First-principles data

[RPBE] chlorine diffusion along the Σ5 (310)[001] symmetric tilt grain boundary in fcc silver (remark: the same calculation in r2SCAN missed its lab check): migration energy of the Cl–vacancy pair on Ag sites along [001] = 0.63 eV, migration energy of the Cl–vacancy pair on Ag sites along [13̄0] = 0.76 eV, E_m(Cl_i) along [001], interstitial or interstitialcy = 0.37 eV, E_m(Cl_i) along [13̄0], interstitial or interstitialcy = 0.57 eV